[PBEsol] orthorhombic YScIn₂N₄ [Pmmm, #47], under uniaxial strain of +2% in the [001] direction: ΔE vs. the undeformed cell = 4.405 meV/atom, stress along the uniaxial loading direction (positive for tension) = 5.682 GPa
[GFN1-xTB (tight binding)] trigonal Ga₅AlAs₆ [P3m1, #156], +2.4% isotropic strain within the (0001) plane: ΔE vs. the undeformed cell = 9.586 meV/atom, direction-averaged in-plane stress σip (positive for tension) = 2.644 GPa
[PBEsol] Li2La2Ti3O10 [I4/mmm], -1% biaxial strain in the (110) plane: ΔE vs. the undeformed cell = 1.981 meV/atom, direction-averaged in-plane stress σip (positive for tension) = -2.471 GPa
[PET-OMat-S (machine-learned potential)] tetragonal ordered Cd₀.₅Hg₀.₅O [P4/mmm, #123], biaxially strained by +3% in the (001) plane, cell otherwise fixed: ΔE vs. the undeformed cell = 17.47 meV/atom, direction-averaged in-plane stress σip (positive for tension) = 5.777 GPa
[MACE-MPA-0 (machine-learned potential)] trigonal ScCu₂GaO₄ [P3̄m1, #164], -1.5% isotropic strain within the (0001) plane: ΔE vs. the undeformed cell = 3.731 meV/atom, direction-averaged in-plane stress σip (positive for tension) = -3.233 GPa
[SevenNet-0 (machine-learned potential)] Ga3PAs2 [P3m1], +0.75% biaxial strain in the (0001) plane: ΔE vs. the undeformed cell = 0.933 meV/atom, direction-averaged in-plane stress σip (positive for tension) = 0.871 GPa
[PBEsol] monoclinic ordered Ge₀.₂₅Si₀.₇₅ [P2/m, #10], -0.8% isotropic strain within the (100) plane: ΔE vs. the undeformed cell = 1.621 meV/atom, direction-averaged in-plane stress σip (positive for tension) = -1.638 GPa
[PET-OMat-S (machine-learned potential)] monoclinic Co₂PtNiSi₄ [Pm, #6], +1% isotropic strain within the (010) plane: ΔE vs. the undeformed cell = 1.230 meV/atom, direction-averaged in-plane stress σip (positive for tension) = 1.481 GPa
[PET-OMat-S (machine-learned potential)] orthorhombic Ba₂CuCrF₈ [Fmmm, #69], +1.5% isotropic strain within the (100) plane: ΔE vs. the undeformed cell = 2.235 meV/atom, direction-averaged in-plane stress σip (positive for tension) = 1.359 GPa
[PET-MAD-S 1.6+D3(BJ) (machine-learned potential)] monoclinic ordered In₀.₂₅Ga₀.₅Al₀.₂₅P [Cm, #8], +1.5% [010]/[001] shear strain: ΔE vs. the undeformed cell = 0.672 meV/atom, τ = 0.657 GPa
[CHGNet 0.3.0 (machine-learned potential)] MgHgF4 [Cmmm], +1.6% biaxial strain in the (100) plane, other dimensions held: ΔE vs. the undeformed cell = 3.804 meV/atom, direction-averaged in-plane stress σip (positive for tension) = 2.417 GPa
[MACE-MPA-0 (machine-learned potential)] ScIn2GaO6 [R3], -3% biaxial strain in the (0001) plane: ΔE vs. the undeformed cell = 23.53 meV/atom, direction-averaged in-plane stress σip (positive for tension) = -10.65 GPa
[SevenNet-0 (machine-learned potential)] trigonal CoNi₂Si₆ [P3̄m1, #164], under uniaxial strain of +2.4% in the [0001] direction: ΔE vs. the undeformed cell = 1.691 meV/atom, stress along the uniaxial loading direction (positive for tension) = 1.817 GPa
[PBE+D3(BJ)] monoclinic ordered W₀.₅Mo₀.₅Te₂ [Pm, #6], biaxially strained by +3% in the (001) plane, cell otherwise fixed (remark: doubtful): ΔE vs. the undeformed cell = 24.57 meV/atom
[MACE-MPA-0 (machine-learned potential)] tetragonal RbLaIrO₄ [I4mm, #107], biaxially strained by +2% in the (100) plane, cell otherwise fixed: ΔE vs. the undeformed cell = 10.49 meV/atom, direction-averaged in-plane stress σip (positive for tension) = 5.318 GPa
[PBEsol] wurtzite InN [P63mc], -0.5% biaxial strain in the (11-20) plane: ΔE vs. the undeformed cell = 0.578 meV/atom, direction-averaged in-plane stress σip (positive for tension) = -1.062 GPa
[PET-OMAD-S (machine-learned potential)] Y2GeSiO7 [C2/m], -1% uniaxial strain along [100]: ΔE vs. the undeformed cell = 0.436 meV/atom, stress along the uniaxial loading direction (positive for tension) = -1.045 GPa
[PBEsol] monoclinic BaS₂ [C2/c, #15], +3% isotropic strain within the (001) plane: ΔE vs. the undeformed cell = 7.787 meV/atom, direction-averaged in-plane stress σip (positive for tension) = 1.465 GPa
[r²SCAN] rhombohedral TaMoC₂ [R3̄m, #166], biaxially strained by +3.6% in the (101̄0) plane, cell otherwise fixed (remark: doubtful: it includes the strain energy of another functional's geometry): ΔE vs. the undeformed cell = 37.95 meV/atom
[PBEsol] rhombohedral BAlNP [R3m, #160], +1% isotropic strain within the (0001) plane: ΔE vs. the undeformed cell = 2.954 meV/atom, direction-averaged in-plane stress σip (positive for tension) = 4.185 GPa
[PBE] orthorhombic K₂AuAs [Cmcm, #63], -1% isotropic strain within the (001) plane: ΔE vs. the undeformed cell = 0.833 meV/atom, direction-averaged in-plane stress σip (positive for tension) = -0.479 GPa
[MACE-MPA-0 (machine-learned potential)] orthorhombic Pb₃GeSn₂ [Imm2, #44], +4.5% isotropic strain within the (010) plane: ΔE vs. the undeformed cell = 16.66 meV/atom, direction-averaged in-plane stress σip (positive for tension) = 1.604 GPa
[PET-MAD-S 1.6 (machine-learned potential)] hcp Fe [P6₃/mmc, #194], +1% isotropic strain within the (0001) plane: ΔE vs. the undeformed cell = 3.413 meV/atom, direction-averaged in-plane stress σip (positive for tension) = 5.464 GPa
[PET-MAD-S 1.6 (machine-learned potential)] orthorhombic Rb₂PbO₃ [Cmc2₁, #36], -3% isotropic strain within the (001) plane: ΔE vs. the undeformed cell = 11.31 meV/atom, direction-averaged in-plane stress σip (positive for tension) = -3.091 GPa
[CHGNet 0.3.0 (machine-learned potential)] cubic TiV₄Mo [F4̄3m, #216], +1.6% [001] uniaxial strain, lateral dimensions fixed: ΔE vs. the undeformed cell = 3.235 meV/atom, stress along the uniaxial loading direction (positive for tension) = 3.955 GPa
[PBE] orthorhombic Sb₃O₇F [Cmmm, #65], +2% isotropic strain within the (010) plane (remark: doubtful): ΔE vs. the undeformed cell = 12.28 meV/atom
[PET-OMat-S+D3(BJ) (machine-learned potential)] monoclinic HfSnSe₄ [C2/m, #12], biaxially strained by +3.6% in the (100) plane, cell otherwise fixed: ΔE vs. the undeformed cell = 25.89 meV/atom, direction-averaged in-plane stress σip (positive for tension) = 4.118 GPa
[Stillinger-Weber (force field)] Cd4HgSe2Te3 [Imm2], +1% biaxial strain in the (100) plane, other dimensions held: ΔE vs. the undeformed cell = 2.046 meV/atom, direction-averaged in-plane stress σip (positive for tension) = 1.042 GPa
[PET-OMat-S (machine-learned potential)] cubic Ca₂Ge [Fm3̄m, #225], +4.5% isotropic strain within the (001) plane: ΔE vs. the undeformed cell = 31.25 meV/atom, direction-averaged in-plane stress σip (positive for tension) = 3.386 GPa
[PET-OMAD-S (machine-learned potential)] trigonal Cd₂ZnSe₃ [P3m1, #156], +0.75% isotropic strain within the (112̄0) plane: ΔE vs. the undeformed cell = 0.768 meV/atom, direction-averaged in-plane stress σip (positive for tension) = 0.619 GPa
[r²SCAN] orthorhombic CuTaS₃ [Pnma, #62], +1.5% isotropic strain within the (001) plane: ΔE vs. the undeformed cell = 3.241 meV/atom, direction-averaged in-plane stress σip (positive for tension) = 1.734 GPa
[SevenNet-l3i5 (machine-learned potential)] cubic perovskite RbZnF₃ [Pm3̄m, #221], biaxially strained by +1.5% in the (111) plane, cell otherwise fixed: ΔE vs. the undeformed cell = 3.215 meV/atom, direction-averaged in-plane stress σip (positive for tension) = 2.264 GPa